## Hg2SrNa (No. 225)
DFT (r2SCAN) results
volume: 28 Å³ per atom

## AlLi2Ge (No. 225)
DFT (r2SCAN) results
volume: 15 Å³ per atom